First-principles data

At the PBE0-D3(BJ) level, the gas-phase reaction Si(NMe2)3(OPh) → Si(NMe2)3 + OPh shows a length of the Si-O bond to the dissociating ligand before dissociation of 1.666 Å, a sum of Wiberg-Mayer bond orders to the leaving ligand of 0.68, a relaxed force constant of the bond that breaks of 388 N/m, a sum of Bader atomic charges over the leaving ligand in the reactant of -0.84 e and an electronic dissociation energy to frozen fragments of 463 kJ/mol.

According to TASK, an O vacancy near the Al2O3/4H-SiC(0001) interface (depth 5.4 Å in a-Al2O3 from interface 1 with the Si face (0001) of 4H-SiC, site with 3 Al neighbours) (remark: one site in one model; includes a wider rearrangement of the stack; a lower structure may be missing; the same calculation in HSE06 missed its lab check) has an effective correlation energy U_eff at charge state +1 of -1.11 eV.

At the PBE0-D3(BJ)//ωB97X-D3(BJ) level, the fragmentation of gaseous BH2(CF3) into BH2 and CF3⁻ upon electron capture (remark: not checked against measurements) shows a thermodynamic energy threshold E_thr at 0 K of 2.73 eV.

At the r2SCAN+rVV10 level, wurtzite AlN with Ca on 16.7% of the cation sites and Ti on 16.7% of the cation sites ((0001) film at 0% biaxial strain, one quasi-random Al32Ca8Ti8N48 cell) (remark: not checked against measurements) shows an a-axis lattice constant of 3.250 Å and a c-axis lattice constant of 5.098 Å.

According to r2SCAN, an O atom (bonded to 2 Ga and 1 Zn; 2.52 Å from the defect) at interstitial H (charge -1; as H on metal; nearest metals Ga at 1.6 Å, Zn at 2.1 Å, Ga at 2.7 Å, Ga at 3.1 Å and Ga at 3.2 Å) in amorphous In-Ga-Zn oxide (In:Ga:Zn = 1:2:1) (remark: not checked against measurements; a learned potential made the glass; usually not the lowest form at this charge; includes a lasting rearrangement of the glass; without the cell's charged background, about 0.2 eV higher per unit of positive charge; with the core hole its sign may differ) has an O 1s binding energy shift in the initial-state approximation, relative to the O mean in the pristine film of -0.48 eV and an initial-state O 1s core-level binding energy shift relative to the same atom in the defect-free structure of -0.37 eV.

According to DD-PBE0 on HSE06 geometries, the O_{i}–Al_{Si} center in silicon (Si) (charge 0, spin 1/2, about Cs symmetry, nucleus: Si with 4 Si at 2.35 to 2.36 Å, 3.64 Å from the atom with the most spin) (remark: this charge is never the stable one; probably depends on the cell's size; sensitive to the k-mesh) has a Voronoi spin population of the atom of 0.043 electrons.

At the HSE06 level, the H interstitial near the interface between HfO2/SiO2 and Si0.75Ge0.25(001) strained to Si (1.0 Å into the Si0.75Ge0.25 from interface 1, the upper (001) face of Si0.75Ge0.25 against SiO2, bonded to 2 Si at charge +1, bonded to 1 Si at charge -1) (remark: one site in one model; its depth differs with its charge) shows a spin-only total magnetic moment of the supercell, charge state -1 of 0.00 μ_B, a nearest-neighbor distance of the H atom, to Si, charge state -1 of 1.499 Å and an IAO charge of the H atom, charge state -1 of -0.19 e.

At the r2SCAN level, an O atom (bonded to 2 In and 1 Zn; 2.97 Å from the defect) at an O vacancy holding one H (charge +1; as H on metal; the missing O was bonded to 2 In and 2 Zn; nearest metals Zn at 1.8 Å, Zn at 1.9 Å, In at 2.0 Å, In at 2.6 Å and In at 3.7 Å) in amorphous multicomponent oxide with In, Ga and Zn cations in a mole ratio of 4:2:3 (remark: not checked against measurements; a learned potential made the glass; without the cell's charged background, about 0.2 eV higher per unit of positive charge; with the core hole its sign may differ) shows an O 1s binding energy shift in the initial-state approximation, relative to the O mean in the pristine film of -0.29 eV and an initial-state O 1s core-level binding energy shift relative to the same atom in the defect-free structure of 0.08 eV.

At the LAK on r2SCAN geometries level, a Zn atom (bonded to 4 O; 2.04 Å from the defect) at an O vacancy (charge +2; the missing O was bonded to 4 Zn; nearest metals Zn at 1.9 Å, Zn at 2.0 Å, Zn at 2.1 Å, Zn at 2.5 Å and Zn at 2.9 Å) in amorphous ternary oxide containing indium and zinc in a mole ratio of 1 to 5 (remark: such values missed their lab check; a learned potential made the glass) shows an electric quadrupole interaction constant C_Q(⁶⁷Zn) of 50.4 MHz.

According to r2SCAN+rVV10, EtNH2 adsorbed on hydroxylated α-Al2O3(0001), with 15.3 bridging OH per nm² (non-dissociative adsorption, θ = 0.73 nm⁻²) has an E_def,surf of 0.05 eV, an adsorbate deformation energy of 0.00 eV, an interaction energy of the deformed adsorbate and surface of -0.68 eV and a nonlocal dispersion component of E_ads of -0.21 eV.

At the r2SCAN-D4//ωB97X-D3(BJ) level, the gas-phase dissociative electron attachment e⁻ + GaH(OMe)2 → Ga(OMe)2 + H⁻ (remark: not checked against measurements) shows a thermodynamic energy threshold E_thr at 0 K of 2.56 eV.

According to ωB97M-V//r2SCAN+rVV10, CH4/H/Si0.5Ge0.5(100)-(2×1) with 1 ML H, i.e. one H per surface dimer atom (non-dissociative adsorption, θ = 0.82 nm⁻²) (remark: not checked against measurements; one random arrangement of the alloy) has an electronic adsorption energy ΔE_ads, exothermic negative of -0.17 eV.